| Formula | Space group | System | Functional | Surface energy [J/m²] |
|---|---|---|---|---|
| Bi2Te3 | P-31c, #163 | (0001) surface | r2SCAN+D4 | 0.09 |